Computed values

When SiMe3(OH) adsorbed on bare Cu(111) (coverage 1.14 per nm², intact) is calculated with rev-vdW-DF2, the d_min(O_ads-Cu_surf) is 2.22 Å.